Calculated properties

Formula, Space group, System, Theory, Remark, Result
the gas-phase reaction Si(OCH3)3(CH2CH2CH3) + Si(OH)(OSiH3)3 → Si(OH)(OCH3)2(CH2CH2CH3) + Si(OCH3)(OSiH3)3, -, second reactant: a molecular model of a lone silanol; surface modeled: silica, ωB97M-V//ωB97X-D3(BJ), not checked against measurements; one step's saddle wasn't found in DFT, 298 K enthalpy of the transition structure for elementary step 1 of 2 on the singlet PES relative to infinitely separated reactants 49.1 kJ/mol
gaseous SiF3(O2CH), -, name: trifluoro(formato)silane, binary-encounter-Bethe (BEB) theory on G0W0 levels//ωB97X-D3(BJ), not checked against measurements, "kiz (Maxwellian, Te = 2 eV) 3.7e-17 m³/s; kiz (Maxwellian, Te = 3 eV) 5.3e-16 m³/s; kiz (Maxwellian, Te = 5 eV) 5.6e-15 m³/s; kiz (Maxwellian, Te = 10 eV) 4.3e-14 m³/s"
CHCHCH/NiAl(100) (Al-terminated), -, -, rev-vdW-DF2, -, net Bader charge of the adsorbate -2.25 e; work function change upon adsorption at one adsorbate per 1.0 nm² -0.28 eV; highest adsorbate normal-mode frequency (harmonic approximation) 2989 cm-1
gas-phase dissociative electron attachment e⁻ + V(tBu)Cl3 → V(tBu)Cl2⁻ (rearranged) + Cl, -, -, r²SCAN-D4//ωB97X-D3(BJ), not checked against measurements, thermochemical threshold Eth(0 K) 1.98 eV
α-cristobalite SiO2(101) with 4.9 single silanols per nm², -, "Ga atom (in ClGa; bonded to Cl, and to 2 O of the surface) of the adsorbed product of the step O-GaCl2* + H → O-GaCl* + HCl (earlier: GaCl3 monomer binds at O-H and loses Cl as HCl), coverage 0.61 per nm²", r²SCAN ΔSCF on r²SCAN+rVV10 geometries, "its lab check passed, but had no case like this; its calibration, in a metal, may not carry over; the product may have lower forms; about the mean of a spin-split line", "EB(Ga 2p3/2) (adsorbate-free surface E_vac = 0, calibrated to one experimental line) 1124.22 eV"
In replacing Si near the interface of an amorphous SiO2 layer on amorphous InGaZnO4, -, "5.8 Å from interface 2 in a-SiO2, coordinated by 4 O", r²SCAN, one site in one model; a metastable level in HSE06; the same calculation in HSE06 missed its lab check, (0/-1) charge transition level above the VBM of amorphous InGaZnO4 0.23 eV
the aqueous cleavage of the Ti-O bond of Ti(OH)3-OSi(OH)3 (a cluster model of a silicate of Ti) by H2O2 (keeping its O-O bond), -, "3 further explicit waters, etchant at 1 mol/L, a path on which the metal first binds the new group", ωB97M-V/SMD//B3LYP-D4, "this method missed its lab check; includes the metal's uptake of water; the metal may hold too few waters; forms with a further bridge, which can be much lower, were left out", "third-intermediate free energy relative to infinitely separated reactants (non-water ligand added to the metal, bond still intact, T = 25 °C) -38.6 kJ/mol; ΔG(isolated reactants → H-transfer TS4) at 25 °C 3.0 kJ/mol; free energy of intermediate INT4 relative to the separated reactants, unbroken bond and a new non-water ligand bound to the metal, 25 °C -9.2 kJ/mol; relative Gibbs energy of transition state 5 (Ti–O scission, 25 °C, separated reactants = 0) -0.6 kJ/mol; ΔG of the product complex vs. separated reactants (25 °C) -10.9 kJ/mol"
monoclinic hafnium(IV) oxide, P2_1/c, "lanthanum-on-hafnium substitution neighboring a tungsten-on-hafnium substitution, ground-state configuration in each charge state", DD-r²SCAN, not checked against measurements, "relaxation volume for q = -1, EF at the VBM 13.2 Å³; ΔV_rel (q = -1, EF = EC) 12.0 Å³"